1. Co [Fm-3m], interstitial P, ferromagnetic, most stable site, P taken from PH3 with release of H2: r2SCAN on rescaled RPBE geometries (remark: not checked against measurements; this functional tends to overestimate metals' moments) solution energy E_sol excluding zero-point energy 2.71 eV, energy of solution E_sol corrected for zero-point vibrations using RPBE frequencies 2.54 eV
2. TiSi₂O₆ glass, one N2 molecule, most stable location in one simulation box, center-to-nearest-atom distance in undisturbed glass: 3.01 Å, shortest contact: N···O 2.95 Å: r2SCAN on r2SCAN+rVV10 geometries (remark: not checked against measurements; a learned potential made the glass) binding energy of the dissolved species in the host (free gas as zero, negative if bound) -0.04 eV
3. RhSi [#62], Au substituting for Si: PBEsol on r2SCAN geometries (remark: not checked against measurements) Au impurity formation energy, referenced to bulk Au and bulk Si 3.37 eV
4. Ta4N3 [I4/mmm], Bi on N's site, vacancy-ordered rock-salt structure, the lowest of the inequivalent sites: RPBE on r2SCAN geometries (remark: not checked against measurements) Bi impurity formation energy, referenced to bulk Bi and N₂ 11.15 eV